When W on the N site (W(N)) in ScWN3 (space group R3c, no. 161) is calculated with HSE, the (+/0) level relative to the valence band maximum is 2.44 eV and the (+/0) level's depth below the conduction band minimum is 0.00 eV.